r2SCAN+SOC gives N₃TaW₂ (P-6m2) (remark: doubtful: it includes the strain energy of another functional's geometry) an enthalpy of formation of -0.5 eV per atom.

PBE gives BaPt₂Sb₆Sr (Amm2) an enthalpy of formation of -0.5 eV per atom.

r²SCAN predicts that an ultrathin sheet of Ga₃Se₂Te has an enthalpy of formation of -0.6 eV per atom.

When AlF3 (R-3c) is measured, the formation enthalpy is -1491 kJ/mol (298 K). PW91 gives AlF3 (Cmcm) (remark: doubtful: it includes the strain energy of another functional's geometry) an enthalpy of formation of -3.6 eV per atom.

PBE gives GaIn₃N₄ (Cm) an enthalpy of formation of 0.0 eV per atom.

MACE-MPA-0 (machine-learned potential) gives GeSiTi₂ (C2/m) (remark: doubtful) an enthalpy of formation of -0.5 eV per atom.

LDA gives Co2AsSb (Cm) (remark: doubtful: it includes the strain energy of another functional's geometry) an enthalpy of formation of -0.2 eV per atom.

PET-MAD-S 1.6+D3(BJ) (machine-learned potential) gives InN₄ScY₂ (R3m) an enthalpy of formation of -1.6 eV per atom.

PBE gives KBiO3 (R-3) an enthalpy of formation of -1.1 eV per atom.

r2SCAN+rVV10 predicts that AlAsGa₃InSb₄ (Cm) (remark: doubtful: it includes the strain energy of another functional's geometry) has an enthalpy of formation of -0.2 eV per atom.

Measurements on SeSn (Pnma) find a formation enthalpy of -86.4 kJ/mol. PBEsol gives NaCl-type SeSn (remark: doubtful: it includes the strain energy of another functional's geometry) an enthalpy of formation of -0.4 eV per atom.

MS2 gives HfNbO₄ (Pc) (remark: doubtful: it includes the strain energy of another functional's geometry) an enthalpy of formation of -3.1 eV per atom.

Measurements on AuZn (Pm-3m) find a formation enthalpy of -46.1 kJ/mol (298 K). RPBE gives AuZn (P6₃/mmc) (remark: doubtful: it includes the strain energy of another functional's geometry) an enthalpy of formation of -0.1 eV per atom.

MACE-MPA-0 (machine-learned potential) gives AlGaSb₂ (Pmn2₁) an enthalpy of formation of -0.2 eV per atom.